Computed values

Cu(acac)2 adsorbed on Al/Cu-terminated η2-CuAl(001) (axes b < c < a), acac: acetylacetonate by detailed balance with unit sticking on r2SCAN+rVV10//rev-vdW-DF2 (remark: the same calculation in rev-vdW-DF2 missed its lab check on binding energies) -> log10 of the desorption rate constant in s⁻¹ at 200 °C -30.0, log10 of the desorption rate constant in s⁻¹ at 300 °C -21.6, log10 of the desorption rate constant in s⁻¹ at 400 °C -15.7
Al(N(CH3)2)2Cl adsorbed on Al/Cu-terminated θ-CuAl2(101) by detailed balance with unit sticking on r2SCAN+rVV10//rev-vdW-DF2 (remark: the same calculation in rev-vdW-DF2 missed its lab check on binding energies) -> log10 of the desorption rate constant in s⁻¹ at 200 °C -9.3, log10 of the desorption rate constant in s⁻¹ at 300 °C -4.3, log10 of the desorption rate constant in s⁻¹ at 400 °C -0.8
Al(N(CH3)2)2Cl adsorbed on Al-terminated NiAl(100) by detailed balance with unit sticking on RPBE//rev-vdW-DF2 (remark: the same calculation in rev-vdW-DF2 missed its lab check on binding energies) -> log10 of the desorption rate constant in s⁻¹ at 200 °C -0.2, log10 of the desorption rate constant in s⁻¹ at 300 °C 3.3, log10 of the desorption rate constant in s⁻¹ at 400 °C 5.7
Rh(hfac)(CO)2 adsorbed on Rh(100), hfac: hexafluoroacetylacetonate by detailed balance with unit sticking on r2SCAN+rVV10//rev-vdW-DF2 (remark: the same calculation in rev-vdW-DF2 missed its lab check on binding energies) -> log10 of the desorption rate constant in s⁻¹ at 200 °C -36.0, log10 of the desorption rate constant in s⁻¹ at 300 °C -26.3, log10 of the desorption rate constant in s⁻¹ at 400 °C -19.5
N(CH3)3 adsorbed on Al-terminated D023-ZrAl3(110) by detailed balance with unit sticking on r2SCAN+rVV10//rev-vdW-DF2 (remark: the same calculation in rev-vdW-DF2 missed its lab check on binding energies) -> log10 of the desorption rate constant in s⁻¹ at 200 °C 4.3, log10 of the desorption rate constant in s⁻¹ at 300 °C 6.4, log10 of the desorption rate constant in s⁻¹ at 400 °C 7.8